Relaxed structures from a DFT study of Au on Si's site next to interstitial Fe in Si (Fd-3m)

They can include metastable forms and reference structures, such as a clean host or a free molecule. Learned potentials proposed many of the starting structures, and made any amorphous part.

A periodic cell (AuFeSi255, charge +1, net moment 2 μB), relaxed in r2SCAN:
257
Lattice="-10.8885 10.8885 10.8885 10.8885 -10.8885 10.8885 10.8885 10.8885 -10.8885" pbc="T T T"
Si 9.521 6.802 -6.802
Si 6.804 9.534 -6.797
Si 12.227 9.512 -6.789
Si 9.522 12.251 -6.803
Si 5.446 5.447 -5.443
Si 10.883 5.443 -5.44
Si 8.164 8.17 -5.441
Si 5.444 10.9 -5.432
Si 10.877 10.893 -5.433
Si 4.087 4.088 -4.081
Si 9.524 4.081 -4.078
Si 6.806 6.807 -4.08
Si 12.249 6.8 -4.084
Si 4.087 9.531 -4.078
Si 9.52 9.529 -4.075
Si 6.806 12.266 -4.066
Si 4.091 14.967 -4.084
Si 5.448 2.732 -2.724
Si 2.741 5.445 -2.702
Si 8.167 5.446 -2.72
Si 13.612 5.44 -2.726
Si 5.447 8.169 -2.718
Si 10.89 8.168 -2.723
Si 2.724 10.891 -2.718
Si 8.164 10.896 -2.711
Si 5.445 13.633 -2.692
Si 4 17.685 -1.469
Si 4.073 1.374 -1.376
Si 9.526 1.355 -1.353
Si 14.972 1.364 -1.364
Si 20.409 1.363 -1.361
Si 1.362 4.087 -1.358
Si 6.807 4.086 -1.357
Si 12.249 4.08 -1.362
Si 9.529 6.806 -1.361
Si 14.969 6.803 -1.363
Si 1.36 9.529 -1.362
Si 6.804 9.531 -1.356
Si 4.086 12.254 -1.353
Si 4.095 6.809 -1.349
Si 5.435 0.042 0.005
Si 16.332 0.002 -0.001
Si 21.762 0.003 0.001
Si 2.722 2.729 0.003
Si 8.17 2.726 0
Si 13.61 2.721 -0.001
Si -0.001 5.448 0.001
Si 5.45 5.446 0.008
Si 10.891 5.444 -0.001
Si 2.722 8.168 0.001
Si 8.168 8.169 0.001
Si 0.001 10.89 -0.001
Si 5.446 10.891 0.007
Si 2.725 13.613 0.004
Si 2.681 19.067 -0.012
Si 9.53 -1.372 1.372
Si 14.974 -1.359 1.362
Si 20.407 -1.361 1.363
Si 4 -1.253 1.37
Si 1.33 1.387 1.35
Si 6.82 1.366 1.372
Si 12.252 1.359 1.364
Si 17.692 1.363 1.361
Si 4.084 4.086 1.364
Si 9.531 4.085 1.363
Si 14.971 4.083 1.361
Si 1.362 6.807 1.361
Si 6.808 6.808 1.364
Si 12.25 6.805 1.36
Si -1.359 9.527 1.361
Si 4.08 9.53 1.364
Si 9.528 9.53 1.36
Si 1.361 12.251 1.367
Si 6.807 12.255 1.364
Si 4.081 14.998 1.368
Si 1.356 17.688 1.367
Si 16.332 -2.718 2.726
Si 8.173 -0.005 2.722
Si 13.612 -0.001 2.725
Si 19.049 0.003 2.725
Si -0.018 2.738 2.728
Si 5.444 2.724 2.722
Si 10.889 2.719 2.721
Si 16.332 2.723 2.723
Si -2.725 5.447 2.724
Si 2.721 5.446 2.724
Si 8.164 5.443 2.719
Si 13.61 5.443 2.72
Si 0.002 8.168 2.722
Si 5.443 8.169 2.723
Si 10.888 8.166 2.719
Si -2.722 10.886 2.721
Si 2.723 10.892 2.727
Si 8.169 10.89 2.724
Si -0.006 13.607 2.724
Si 5.46 13.629 2.721
Si 2.703 16.325 2.73
Si -0.013 19.053 2.721
Si 2.642 0.054 2.768
Si 6.804 -1.402 4.028
Si 9.591 -4.11 4.134
Si 14.974 -4.081 4.086
Si 12.253 -1.364 4.084
Si 4.091 1.362 4.088
Si 9.531 1.358 4.086
Si 14.974 1.362 4.085
Si -4.083 4.082 4.084
Si 1.361 4.084 4.084
Si 6.806 4.083 4.084
Si 12.249 4.083 4.082
Si -1.357 6.804 4.082
Si 4.083 6.806 4.084
Si 9.519 6.809 4.075
Si -4.081 9.523 4.08
Si 1.36 9.528 4.087
Si 6.803 9.531 4.082
Si -1.365 12.245 4.085
Si 4.088 12.262 4.076
Si 1.348 14.964 4.091
Si 4.081 17.687 4.057
Si 2.725 -2.726 5.442
Si 8.168 -2.744 5.424
Si 13.616 -2.721 5.45
Si 5.445 -0.03 5.422
Si 10.89 -0.006 5.444
Si 2.719 2.722 5.448
Si 8.164 2.717 5.441
Si 13.607 2.718 5.444
Si -5.445 5.445 5.443
Si 0.001 5.445 5.448
Si 5.443 5.444 5.443
Si 10.871 5.438 5.429
Si -2.718 8.166 5.441
Si 2.722 8.168 5.446
Si 8.161 8.167 5.441
Si 13.61 8.164 5.437
Si -0.001 10.889 5.449
Si 5.444 10.894 5.441
Si 10.891 10.88 5.447
Si -2.72 13.617 5.438
Si 2.724 13.611 5.444
Si 10.938 -5.456 5.488
Si -2.724 2.726 5.45
Si 8.177 13.582 5.473
Si 9.536 -6.81 6.814
Si 6.807 -4.086 6.801
Si 12.279 -4.082 6.833
Si 4.086 -1.369 6.801
Si 9.52 -1.369 6.793
Si 6.806 1.344 6.789
Si 1.361 1.359 6.809
Si 12.25 1.358 6.808
Si -1.357 4.081 6.808
Si 4.086 4.081 6.805
Si 9.522 4.081 6.804
Si -4.068 6.794 6.8
Si 1.363 6.803 6.808
Si 6.803 6.806 6.804
Si 12.219 6.817 6.78
Si -1.362 9.52 6.811
Si 4.084 9.53 6.802
Si 9.52 9.528 6.804
Si 1.362 12.248 6.807
Si 6.805 12.234 6.821
Si -4.091 12.263 6.792
Si 4.088 14.979 6.793
Si 13.531 5.399 8.113
Si -5.454 8.161 8.125
Si -2.722 10.912 8.143
Si 10.891 -8.169 8.175
Si 8.169 -5.446 8.165
Si 5.446 -2.729 8.164
Si 10.888 -2.722 8.163
Si 2.724 -0.004 8.164
Si 8.164 -0.01 8.159
Si 0.001 2.723 8.173
Si 5.444 2.71 8.155
Si 10.877 2.711 8.162
Si -2.715 5.445 8.172
Si 2.724 5.442 8.168
Si 8.161 5.442 8.164
Si 0.004 8.165 8.174
Si 5.443 8.167 8.164
Si 10.873 8.165 8.164
Si 2.724 10.888 8.167
Si 8.163 10.878 8.177
Si -0.001 13.606 8.166
Si 5.444 13.614 8.161
Si 6.803 -6.804 9.524
Si 9.528 -4.082 9.525
Si 1.36 -1.36 9.526
Si 6.804 -1.366 9.525
Si -1.368 1.374 9.536
Si 4.087 1.357 9.524
Si 9.52 1.353 9.526
Si 1.365 4.083 9.531
Si 6.804 4.076 9.521
Si 12.227 4.067 9.543
Si -1.359 6.794 9.538
Si 4.085 6.805 9.525
Si 9.518 6.804 9.528
Si -4.082 9.537 9.518
Si 1.366 9.524 9.531
Si 6.801 9.521 9.534
Si -4.085 4.138 9.569
Si 8.161 -8.163 10.888
Si 5.443 -5.445 10.886
Si 2.722 -2.723 10.887
Si 8.168 -2.723 10.886
Si 0 0.004 10.889
Si 5.447 -0.004 10.886
Si -2.72 2.742 10.911
Si 2.728 2.717 10.888
Si 8.164 2.719 10.885
Si 0.007 5.435 10.904
Si 5.444 5.441 10.884
Si 10.876 5.445 10.89
Si -5.521 5.521 10.871
Fe -5.591 8.11 10.945
Si -2.709 8.195 10.861
Si 2.727 8.164 10.891
Si 8.16 8.162 10.893
Si 0.004 10.881 10.89
Si 9.519 -6.797 12.246
Si 6.808 -4.086 12.247
Si 4.095 -1.373 12.246
Si 1.391 1.333 12.248
Si 6.806 1.358 12.248
Si 4.086 4.081 12.248
Si -1.297 4.032 12.276
Si 9.521 4.08 12.253
Si 1.37 6.802 12.253
Si 6.801 6.803 12.252
Au -3.946 6.692 12.363
Si -5.52 8.184 13.534
Si 5.45 -2.729 13.609
Si 2.741 -0.02 13.61
Si 0.049 2.678 13.622
Si 5.446 2.721 13.608
Si 2.73 5.441 13.614
Si 8.161 5.443 13.612
Si 0.007 8.151 13.62
Si -2.581 5.349 13.706
Si 4.084 -4.086 14.969
Si 1.362 -1.364 14.968
Si -1.353 1.353 14.977
Si 4.087 1.359 14.967
Si -4.05 4.056 14.999
Si 1.378 4.076 14.979
Si 6.801 4.084 14.971
Si 5.448 0.002 16.323
Si 2.735 2.719 16.336
Si -5.428 5.445 16.314
Si 4.073 -1.346 17.681
Si 1.358 1.367 17.688
Si 2.717 0.008 19.047
Si 1.344 -1.343 20.398

A periodic cell (AuFeSi255, net moment 3 μB), relaxed in r2SCAN:
257
Lattice="-10.8885 10.8885 10.8885 10.8885 -10.8885 10.8885 10.8885 10.8885 -10.8885" pbc="T T T"
Si 10.88 8.167 -8.169
Si 8.162 10.895 -8.162
Si 9.523 6.804 -6.805
Si 6.804 9.529 -6.803
Si 12.228 9.521 -6.79
Si 5.445 5.447 -5.445
Si 8.165 8.167 -5.444
Si 5.445 10.891 -5.438
Si 10.876 10.894 -5.432
Si 4.083 4.088 -4.083
Si 9.526 4.086 -4.082
Si 6.805 6.806 -4.082
Si 12.26 6.805 -4.1
Si 4.084 9.525 -4.083
Si 9.521 9.526 -4.077
Si 6.802 12.251 -4.072
Si 4.087 14.971 -4.066
Si 5.444 2.733 -2.722
Si 10.895 2.731 -2.725
Si 2.729 5.447 -2.714
Si 8.167 5.447 -2.721
Si 13.62 5.446 -2.738
Si 5.445 8.166 -2.72
Si 10.897 8.165 -2.732
Si 8.164 10.888 -2.714
Si 5.446 13.612 -2.7
Si 4.072 1.373 -1.371
Si 14.977 1.372 -1.369
Si 20.409 1.365 -1.363
Si 6.805 4.089 -1.357
Si 12.26 4.091 -1.367
Si 4.086 6.807 -1.355
Si 9.534 6.806 -1.365
Si 6.803 9.525 -1.356
Si 4.077 12.24 -1.357
Si 9.526 12.247 -1.353
Si 4.066 17.651 -1.363
Si 9.542 1.377 -1.35
Si 6.786 14.981 -1.315
Si 5.42 0.033 0.011
Si 10.934 0.039 0.002
Si 16.333 0.007 -0.002
Si 21.764 0.005 0
Si 2.717 2.734 0
Si 8.167 2.73 0.002
Si 13.631 2.742 -0.003
Si 5.445 5.448 0.005
Si 10.895 5.446 -0.003
Si 2.715 8.165 -0.002
Si 8.172 8.166 -0.001
Si 5.441 10.884 0.005
Si 2.682 13.564 0.002
Si 2.69 19.079 0.011
Si 5.373 16.279 0.065
Si 14.974 -1.354 1.362
Si 20.408 -1.357 1.364
Si 9.584 -1.302 1.36
Si 3.948 -1.225 1.395
Si 1.317 1.404 1.352
Si 6.813 1.365 1.369
Si 12.281 1.391 1.363
Si 17.692 1.367 1.362
Si 4.079 4.09 1.364
Si 9.532 4.088 1.363
Si 14.985 4.096 1.362
Si 1.355 6.806 1.362
Si 6.808 6.808 1.362
Si 12.256 6.805 1.361
Si 4.075 9.524 1.362
Si 9.533 9.524 1.362
Si 1.331 12.217 1.364
Si 6.805 12.243 1.364
Si 4.023 14.915 1.36
Si 1.357 17.686 1.369
Si 10.893 -2.722 2.722
Si 16.332 -2.72 2.722
Si 8.184 0.012 2.719
Si 13.617 0.007 2.727
Si -0.028 2.75 2.731
Si 5.443 2.73 2.72
Si 10.897 2.729 2.723
Si 16.335 2.727 2.727
Si 2.715 5.448 2.727
Si 8.168 5.447 2.722
Si 13.617 5.447 2.726
Si -2.731 5.452 2.73
Si -0.006 8.163 2.727
Si 5.441 8.166 2.722
Si 10.894 8.164 2.724
Si -2.726 10.882 2.726
Si 2.714 10.881 2.727
Si 8.17 10.883 2.722
Si -0.008 13.601 2.723
Si 5.444 13.605 2.722
Si 2.709 16.314 2.719
Si 2.628 0.093 2.781
Si 6.796 -1.383 4.009
Si 14.973 -4.083 4.082
Si 12.254 -1.362 4.081
Si -1.369 1.369 4.092
Si 4.088 1.382 4.098
Si 9.534 1.371 4.086
Si 14.976 1.366 4.091
Si -4.084 4.085 4.093
Si 1.352 4.091 4.092
Si 6.806 4.087 4.083
Si 12.254 4.088 4.088
Si -1.363 6.805 4.093
Si 4.08 6.806 4.085
Si 9.526 6.807 4.082
Si -4.082 9.521 4.092
Si 1.355 9.523 4.091
Si 6.804 9.526 4.082
Si -1.366 12.244 4.088
Si 4.083 12.245 4.08
Si 9.535 12.238 4.085
Si 1.351 14.964 4.086
Si 2.741 -2.73 5.415
Si 8.16 -2.741 5.395
Si 13.613 -2.722 5.444
Si 5.451 -0.019 5.415
Si 10.889 -0.002 5.44
Si 8.166 2.724 5.443
Si 5.443 5.445 5.445
Si 10.882 5.443 5.441
Si 8.163 8.165 5.444
Si 5.444 10.885 5.444
Si 10.891 10.879 5.446
Si -2.721 13.616 5.441
Si 2.724 13.609 5.44
Si -0.003 16.332 5.443
Si 10.912 -5.448 5.454
Si -2.725 2.729 5.463
Si 2.716 2.734 5.456
Si 13.611 2.725 5.454
Si -5.443 5.444 5.459
Si -0.008 5.447 5.463
Si -2.723 8.164 5.459
Si 2.719 8.164 5.45
Si -5.442 10.881 5.454
Si -0.004 10.887 5.454
Si 8.169 13.587 5.454
Si 6.806 -4.085 6.78
Si 12.262 -4.085 6.812
Si 4.089 -1.367 6.787
Si 9.512 -1.372 6.775
Si 1.36 1.362 6.811
Si 6.805 1.35 6.788
Si 12.248 1.357 6.807
Si -1.369 4.09 6.833
Si 4.084 4.089 6.812
Si 9.523 4.083 6.807
Si -4.067 6.789 6.825
Si 1.359 6.808 6.817
Si 6.804 6.805 6.806
Si 12.234 6.81 6.8
Si -6.802 9.524 6.824
Si -1.362 9.523 6.823
Si 4.085 9.526 6.806
Si 9.522 9.527 6.806
Si 6.807 12.236 6.812
Si -4.089 12.264 6.8
Si 1.364 12.25 6.807
Si 4.094 14.986 6.775
Si 10.879 -2.725 8.15
Si 5.446 13.619 8.15
Si 10.887 -8.165 8.165
Si 8.165 -5.444 8.15
Si 5.449 -2.727 8.15
Si 2.728 -0.007 8.157
Si 8.164 -0.01 8.151
Si 13.608 -0.007 8.166
Si 0 2.721 8.178
Si 5.445 2.713 8.157
Si 10.879 2.715 8.164
Si -2.726 5.447 8.216
Si 2.722 5.446 8.174
Si 8.163 5.443 8.168
Si 13.569 5.43 8.158
Si -5.431 8.152 8.171
Si -0.002 8.164 8.188
Si 5.443 8.165 8.169
Si 10.877 8.166 8.167
Si -2.71 10.929 8.158
Si 2.728 10.89 8.166
Si 8.162 10.881 8.174
Si 6.805 -6.801 9.517
Si 12.245 -6.799 9.525
Si 4.088 -4.083 9.517
Si 9.522 -4.084 9.517
Si 1.367 -1.366 9.522
Si 6.804 -1.366 9.517
Si 12.238 -1.368 9.52
Si 9.519 1.349 9.522
Si 4.087 1.355 9.522
Si 1.363 4.084 9.535
Si 6.804 4.076 9.524
Si 12.233 4.067 9.539
Si 4.084 6.806 9.532
Si 9.521 6.805 9.531
Si -4.042 9.543 9.527
Si 1.37 9.533 9.531
Si 6.803 9.524 9.533
Si -1.372 6.824 9.574
Si 8.161 -8.16 10.886
Si 5.45 -5.439 10.883
Si 10.881 -5.439 10.886
Si 2.728 -2.726 10.884
Si 8.16 -2.729 10.883
Si 0.007 -0.006 10.887
Si 5.448 -0.007 10.884
Si 10.867 -0.022 10.886
Si -2.717 2.719 10.903
Si 2.728 2.714 10.887
Si 8.164 2.715 10.886
Si 0.002 5.438 10.903
Si 5.444 5.438 10.887
Si 10.88 5.443 10.891
Si 2.726 8.169 10.894
Si 8.162 8.165 10.893
Fe -5.533 8.251 10.947
Si -2.669 8.237 10.953
Si 9.51 -6.789 12.248
Si 6.805 -4.083 12.249
Si 4.097 -1.375 12.248
Si 1.394 1.328 12.249
Si 6.805 1.354 12.25
Si 9.514 -1.375 12.251
Si -1.299 4.021 12.265
Si 4.085 4.076 12.25
Si 9.522 4.078 12.251
Au -3.981 6.703 12.27
Si 1.367 6.805 12.253
Si 6.802 6.802 12.251
Si -5.504 8.225 13.482
Si 5.45 -2.729 13.615
Si 2.744 -0.023 13.613
Si 0.048 2.673 13.615
Si 5.446 2.715 13.612
Si -2.627 5.348 13.626
Si 2.727 5.44 13.611
Si 8.163 5.442 13.61
Si -6.784 6.814 14.897
Si 4.089 -4.085 14.981
Si 1.37 -1.367 14.977
Si 4.089 1.352 14.977
Si -4.052 4.057 14.964
Si 1.372 4.074 14.973
Si 6.802 4.084 14.971
Si -1.336 6.773 14.964
Si 2.729 -2.726 16.343
Si 2.731 2.719 16.334
Si -5.427 5.45 16.284
Si 1.359 1.363 17.689
Si -1.358 4.08 17.685
Si 2.717 0.004 19.052
Si 1.349 -1.35 20.406

A periodic cell (AuFeSi255, charge -1, net moment 4 μB), relaxed in r2SCAN:
257
Lattice="-10.8885 10.8885 10.8885 10.8885 -10.8885 10.8885 10.8885 10.8885 -10.8885" pbc="T T T"
Si 9.528 9.526 -9.526
Si 8.166 10.888 -8.165
Si 9.529 6.804 -6.806
Si 12.232 9.516 -6.783
Si 6.804 14.97 -6.802
Si 5.444 5.447 -5.444
Si 10.89 5.444 -5.443
Si 8.168 8.167 -5.444
Si 13.601 8.156 -5.429
Si 5.445 10.885 -5.446
Si 10.878 10.891 -5.433
Si 4.085 4.085 -4.08
Si 9.528 4.085 -4.084
Si 14.979 4.093 -4.095
Si 6.806 6.805 -4.082
Si 12.239 6.806 -4.07
Si 4.083 9.526 -4.084
Si 9.52 9.529 -4.073
Si 6.801 12.246 -4.084
Si 4.087 14.96 -4.085
Si 5.446 2.725 -2.723
Si 10.888 2.721 -2.723
Si 2.735 5.445 -2.708
Si 8.167 5.444 -2.72
Si 13.611 5.441 -2.724
Si 5.446 8.168 -2.72
Si 10.881 8.166 -2.713
Si 2.723 10.887 -2.72
Si 8.163 10.894 -2.715
Si 5.452 13.608 -2.717
Si 14.974 1.365 -1.364
Si 20.415 1.359 -1.359
Si 1.364 4.081 -1.358
Si 6.808 4.081 -1.358
Si 12.251 4.083 -1.361
Si 4.092 6.806 -1.352
Si 9.523 6.805 -1.354
Si 6.803 9.531 -1.356
Si 4.081 12.251 -1.36
Si 4.042 17.636 -1.443
Si 6.778 14.994 -1.346
Si 5.447 0.017 0.015
Si 10.905 0.011 0.006
Si 16.331 0 0
Si 2.726 2.721 0.001
Si 8.171 2.72 0.001
Si 13.62 2.73 0.001
Si 0 5.445 0
Si 5.449 5.443 0.005
Si 10.89 5.444 0.001
Si 2.723 8.167 0
Si 8.165 8.169 0.004
Si 5.445 10.894 0.005
Si 2.712 13.595 0.01
Si 0.002 16.336 0.003
Si 5.423 16.351 0.011
Si -0.002 21.775 0
Si 4.075 14.977 1.337
Si 14.969 -1.362 1.36
Si 4.042 -1.279 1.419
Si 1.339 1.381 1.358
Si 6.822 1.357 1.372
Si 12.263 1.372 1.357
Si 17.693 1.361 1.361
Si 4.086 4.081 1.364
Si 9.53 4.082 1.362
Si 14.979 4.089 1.361
Si 1.363 6.805 1.361
Si 6.807 6.806 1.363
Si 12.251 6.806 1.362
Si 4.082 9.53 1.362
Si 9.527 9.531 1.363
Si 1.35 12.237 1.361
Si 6.806 12.26 1.363
Si -1.36 14.972 1.363
Si 1.378 17.689 1.366
Si 16.33 -2.723 2.721
Si 8.171 -0.022 2.72
Si 13.607 -0.003 2.723
Si -0.013 2.735 2.726
Si 5.446 2.717 2.722
Si 10.888 2.716 2.722
Si 16.333 2.722 2.724
Si -2.725 5.447 2.725
Si 2.723 5.443 2.723
Si 8.163 5.441 2.72
Si 13.611 5.443 2.723
Si 0.002 8.165 2.723
Si 5.447 8.169 2.72
Si 10.888 8.167 2.722
Si -2.722 10.887 2.723
Si 2.722 10.891 2.726
Si 8.167 10.895 2.723
Si 0.001 13.609 2.723
Si 5.451 13.633 2.719
Si 2.733 16.329 2.726
Si 0.002 19.052 2.719
Si 2.66 0.04 2.762
Si 4.075 -4.059 4.078
Si 14.969 -4.083 4.083
Si 6.778 -1.376 4.061
Si 12.241 -1.371 4.076
Si 17.693 -1.364 4.082
Si -1.365 1.364 4.087
Si 4.087 1.363 4.095
Si 9.524 1.35 4.079
Si 14.971 1.356 4.081
Si 1.359 4.085 4.087
Si 6.804 4.08 4.085
Si 12.248 4.08 4.081
Si -1.359 6.805 4.085
Si 4.09 6.805 4.078
Si 9.52 6.806 4.077
Si -4.081 9.524 4.085
Si 1.363 9.528 4.084
Si 6.806 9.532 4.082
Si -1.36 12.25 4.082
Si 4.091 12.261 4.074
Si 1.363 14.974 4.081
Si 8.163 -2.733 5.42
Si 13.609 -2.722 5.445
Si 5.452 -0.005 5.447
Si 10.887 -0.007 5.442
Si 2.72 2.724 5.45
Si 8.166 2.715 5.442
Si 13.609 2.717 5.442
Si 5.444 5.443 5.445
Si 10.875 5.441 5.432
Si -2.718 8.166 5.447
Si 2.732 8.165 5.436
Si 8.165 8.167 5.444
Si -5.442 10.89 5.441
Si 0 10.889 5.446
Si 5.444 10.893 5.442
Si -2.721 13.624 5.431
Si 2.726 13.613 5.442
Si 10.914 -5.443 5.469
Si -2.723 2.724 5.451
Si -5.442 5.445 5.45
Si 0 5.445 5.45
Si 8.164 13.585 5.47
Si 6.806 -4.085 6.795
Si 12.268 -4.086 6.824
Si 4.081 -1.362 6.804
Si 9.516 -1.371 6.792
Si 1.359 1.362 6.812
Si 6.801 1.362 6.809
Si 12.247 1.355 6.804
Si -1.365 4.088 6.816
Si 4.083 4.085 6.811
Si 9.523 4.079 6.803
Si -4.066 6.794 6.81
Si 1.375 6.809 6.795
Si 6.805 6.805 6.806
Si 12.227 6.809 6.786
Si -6.801 9.53 6.809
Si -1.358 9.527 6.809
Si 4.086 9.53 6.801
Si 9.527 9.526 6.808
Si 6.809 12.231 6.824
Si -4.085 12.271 6.784
Si 1.365 12.251 6.804
Si 13.549 5.405 8.126
Si -5.442 8.152 8.149
Si -2.729 10.918 8.137
Si 10.89 -8.168 8.17
Si 8.167 -5.445 8.16
Si 5.445 -2.727 8.161
Si 10.886 -2.723 8.161
Si 2.723 -0.002 8.168
Si 8.163 -0.007 8.161
Si -0.002 2.725 8.173
Si 5.445 2.724 8.17
Si 10.878 2.711 8.164
Si -2.718 5.446 8.189
Si 2.719 5.444 8.169
Si 8.166 5.443 8.167
Si 0.016 8.161 8.156
Si 5.442 8.166 8.166
Si 10.887 8.167 8.169
Si -8.164 10.891 8.164
Si 2.724 10.888 8.167
Si 8.164 10.875 8.18
Si 5.444 13.613 8.162
Si 6.806 -6.804 9.523
Si 4.082 -4.084 9.525
Si 9.527 -4.085 9.524
Si 1.357 -1.359 9.53
Si 6.803 -1.366 9.524
Si 12.246 -1.364 9.525
Si -1.372 1.374 9.538
Si 4.083 1.362 9.529
Si 9.52 1.351 9.526
Si 1.353 4.091 9.537
Si 6.804 4.085 9.531
Si 12.232 4.061 9.539
Si -1.352 6.832 9.522
Si 4.08 6.807 9.528
Si 9.528 6.804 9.529
Si -9.521 9.53 9.525
Si -4.038 9.535 9.52
Si 1.362 9.53 9.525
Si 6.804 9.519 9.536
Si -6.801 12.246 9.525
Si -1.358 12.246 9.528
Si 8.165 -8.166 10.888
Si 5.447 -5.442 10.886
Si 2.723 -2.722 10.888
Si 8.165 -2.726 10.886
Si -0.003 0.005 10.889
Si 5.446 -0.002 10.887
Si 10.881 -0.009 10.889
Si -2.726 2.746 10.9
Si 2.72 2.722 10.889
Si 8.168 2.722 10.888
Si -0.017 5.446 10.896
Si 5.442 5.445 10.889
Fe -5.588 8.15 10.906
Si -8.163 8.171 10.884
Si -2.691 8.182 10.872
Si 2.717 8.165 10.89
Si 8.166 8.162 10.893
Si 9.52 -6.798 12.249
Si 6.807 -4.085 12.249
Si 4.092 -1.37 12.249
Si 9.523 -1.368 12.25
Si 6.806 1.36 12.25
Si -1.352 9.533 12.223
Si 1.379 1.343 12.253
Si -1.338 4.064 12.282
Si 4.08 4.084 12.25
Au -3.982 6.75 12.305
Si 1.354 6.804 12.251
Si 6.803 6.804 12.251
Si 5.449 -2.727 13.612
Si 2.735 -0.014 13.61
Si 0.026 2.697 13.61
Si 5.444 2.722 13.608
Si 2.718 5.444 13.611
Si 8.165 5.447 13.608
Si -5.465 8.156 13.592
Si -0.017 8.159 13.609
Si -2.666 5.387 13.668
Si 4.086 -4.086 14.974
Si 1.364 -1.364 14.974
Si -1.356 1.36 14.977
Si 4.085 1.358 14.97
Si -4.051 4.063 14.992
Si 1.364 4.079 14.976
Si 6.803 4.09 14.965
Si -1.338 6.773 14.991
Si 2.726 -2.723 16.334
Si 0.001 -0.003 16.334
Si 2.727 2.722 16.333
Si -5.438 5.448 16.311
Si 1.363 1.362 17.693
Si -1.356 4.078 17.695
